DFT results

Task: estimate the WC result for Tl2PbSe2O8 in No. 166.
Answer: volume 16 Å³/atom